Computed values

RPBE run on diffusion of the interstitial C along the Σ3 (112)[1-10] symmetric tilt grain boundary in CsCl-type RuAl (remark: not checked against measurements) finished: segregation energy from the same defect in bulk RuAl (negative if bound) = -1.31 eV